At the HSE06 hybrid DFT level, S on the Sb site (S_Sb) (site 4 of 6) in trigonal AlIn₅Sb₆ (space group P3m1) (substituted fraction x = 1/18) shows a calculated energy separation between the highest filled and lowest empty states of 0.000 eV. According to DFT-LDA, Nb on the Ag site (Nb_Ag) in stannite-type silver zinc tin sulfide (substituted fraction x = 1/10) has a calculated energy separation between the highest filled and lowest empty states of 0.000 eV. At the TM level, a neutral missing B atom (v_B) in tetragonal Al₃BN₂P₂ (space group P4̄m2) (calculated in a cell of 64 atoms) shows a calculated energy separation between the highest filled and lowest empty states of 0.000 eV. According to PBEsol+SOC, Ti on the Co site (Ti_Co) in B20 cobalt monosilicide (substituted fraction x = 1/16) (remark: doubtful: the moment doesn't fit the electron count, so bands are partly filled on this k-mesh) has a calculated energy separation between the highest filled and lowest empty states of 0.000 eV. According to DFT (PBEsol), Ga6N2P3As (space group P3m1) has a calculated energy separation between the highest filled and lowest empty states of 0.000 eV. At the HSE06 hybrid DFT level, monoclinic In₈P₅Sb₃ (space group Pm) shows a calculated energy separation between the highest filled and lowest empty states of 0.049 eV. According to HSE06+D3(BJ), monoclinic Sb₂STe₂ (space group Cm) has a calculated energy separation between the highest filled and lowest empty states of 0.130 eV. At the r2SCAN-L level, P on the Mg site (P_Mg) in calcium titanate-type magnesium aluminate (25% P doping) shows a calculated energy separation between the highest filled and lowest empty states of 1.594 eV. According to HSE06 hybrid DFT, neutral Sn on the Se site (Sn_Se) (site 4 of 4) in trigonal PtSn₃S₄Se₄ (space group P3m1) (calculated in a cell of 48 atoms) has a calculated energy separation between the highest filled and lowest empty states of 0.000 eV. According to MS1, Hg on the Cu site (Hg_Cu) in tetragonal ZnCu₂GeTe₄ (space group I4̄2m) (substituted fraction x = 1/8) has a calculated energy separation between the highest filled and lowest empty states of 0.000 eV. At the DD-r2SCANH level, a neutral missing Si atom (v_Si) in monoclinic HfGe₂SiO₈ (space group Pm) (calculated in a cell of 48 atoms) shows a calculated energy separation between the highest filled and lowest empty states of 3.003 eV, a net μ_spin per cell of 4 Bohr magnetons and a maximum site-projected spin moment of 0.732 Bohr magnetons. At the HSE06 hybrid DFT level, a neutral La vacancy in LiLa2FeO6 (space group R-3) (40-atom cell) (remark: not the ground state) shows a calculated energy separation between the highest filled and lowest empty states of 1.401 eV, a net μ_spin per cell of 15 Bohr magnetons and a maximum site-projected spin moment of 2.744 Bohr magnetons. At the HSE06 hybrid DFT level, Te substituting for Se in stannite Cu2CdSnSe4 (space group I-42m) (1 in 16) shows a calculated energy separation between the highest filled and lowest empty states of 0.609 eV. According to r2SCAN+rVV10, Ga on the Zn site (Ga_Zn) (site 1 of 3) in monoclinic Zn₃Hg₂Se₅ (space group Cm) (substituted fraction x = 1/9) has a calculated energy separation between the highest filled and lowest empty states of 0.000 eV. At the HSE06 hybrid DFT level, orthorhombic La₄P₃Sb (space group Pmmm) shows a calculated energy separation between the highest filled and lowest empty states of 0.037 eV. According to HSE06 hybrid DFT, a neutral B vacancy in CrGaB2O6 (space group R-3) (40-atom cell) has a calculated energy separation between the highest filled and lowest empty states of 2.243 eV, a net μ_spin per cell of 9 Bohr magnetons and a maximum site-projected spin moment of 2.887 Bohr magnetons. At the DD-RSH-CAM level, C on the N site (C_N) (site 2 of 2) in tetragonal Ga₄N₃P (space group I4̄2m) (8.33% C doping) shows a calculated energy separation between the highest filled and lowest empty states of 0.000 eV, a net μ_spin per cell of 1 Bohr magnetons and a maximum site-projected spin moment of 0.342 Bohr magnetons. According to rVV10, Cd on the Cu site (Cd_Cu) in orthorhombic copper metasilicate (CuSiO₃) (space group Pmma) (substituted fraction x = 1/8) (remark: not the ground state) has a calculated energy separation between the highest filled and lowest empty states of 0.543 eV. At the WC level, neutral Al on the Sb site (Al_Sb) in orthorhombic AlIn₅P₄Sb₂ (space group Pmm2) (calculated in a cell of 24 atoms) shows a calculated energy separation between the highest filled and lowest empty states of 0.000 eV. According to HSE06 hybrid DFT, Mo on the Nb site (Mo_Nb) (site 5 of 5) in monoclinic Nb₂AsP (space group C2) (substituted fraction x = 1/16) (remark: doubtful) has a calculated energy separation between the highest filled and lowest empty states of 0.000 eV. According to DD-r2SCANH, Ti on the Bi site (Ti_Bi) in monoclinic Bi₂S₃O₁₂ (space group C2/c) (substituted fraction x = 1/4) has a calculated energy separation between the highest filled and lowest empty states of 5.363 eV and a net μ_spin per cell of 1 Bohr magnetons. At the HSE06@PBE level, a neutral O interstitial in YAuO2 (space group P63/mmc) (32-atom cell) (remark: doubtful: the k-points may have missed a band edge, or a crossing of bands) shows a calculated energy separation between the highest filled and lowest empty states of 0.601 eV. According to HSE06 hybrid DFT, P on the Ge site (P_Ge) (site 3 of 6) in triclinic Sn₂SiGe₃ (space group P1) (substituted fraction x = 1/12) has a calculated energy separation between the highest filled and lowest empty states of 0.000 eV. According to HSE06 hybrid DFT, Te on the Bi site (Te_Bi) in rhombohedral tristrontium dibismuthide (Sr₃Bi₂) (space group R3̄) (16.7% Te doping) (remark: doubtful: the moment doesn't fit the electron count, so bands are partly filled on this k-mesh) has a calculated energy separation between the highest filled and lowest empty states of 0.000 eV, a net μ_spin per cell of 0.750 Bohr magnetons and a maximum site-projected spin moment of 0.034 Bohr magnetons. According to DFT (PBEsol), Cd3S2Te (space group P3m1) has a calculated energy separation between the highest filled and lowest empty states of 0.000 eV. According to HSE06 hybrid DFT, Zr on the Sc site (Zr_Sc) in rhombohedral VSc₃O₆ (space group R3̄) (16.7% Zr doping) has a calculated energy separation between the highest filled and lowest empty states of 1.098 eV, a net μ_spin per cell of 5 Bohr magnetons and a maximum site-projected spin moment of 2.571 Bohr magnetons. According to DFT-LDA, Ti on the Sb site (Ti_Sb) in triclinic Cs₂SbSnH (space group P1̄) (substituted fraction x = 1/6) (remark: doubtful: the moment doesn't fit the electron count, so bands are partly filled on this k-mesh) has a calculated energy separation between the highest filled and lowest empty states of 0.000 eV. According to BEEF-vdW, Sb substituting for Se in P2Se (space group P21/m) (1 in 8) (remark: doubtful: the moment doesn't fit the electron count, so bands are partly filled on this k-mesh) has a calculated energy separation between the highest filled and lowest empty states of 0.000 eV. At the DFT-LDA level, SnGe5Si2 (space group P3m1) shows a calculated energy separation between the highest filled and lowest empty states of 0.000 eV. At the DFT (PBEsol) level, neutral Y on the Bi site (Y_Bi) in half-Heusler yttrium palladium bismuthide (space group F4̄3m) (calculated in a cell of 24 atoms) shows a calculated energy separation between the highest filled and lowest empty states of 0.000 eV. At the HSE06 hybrid DFT level, orthorhombic CuAuMgO₄ (space group Imma) shows a calculated energy separation between the highest filled and lowest empty states of 1.434 eV. According to HSE06 hybrid DFT, N on the O site (N_O) in cubic antiperovskite SnBa₃O (substituted fraction x = 1/8) has a calculated energy separation between the highest filled and lowest empty states of 0.000 eV.